Simulation summary

crystal, case, functional, remark, dissolution energy with respect to a free Ni atom [eV]
Ni atom inserted into amorphous Al2SiO5, "in charge state -1, E_F = (E_VBM + E_CBM)/2, averaged over the most favourable site per cell", DD-PBE0 on r2SCAN geometries, not checked against measurements; a learned potential made the glass, 0.68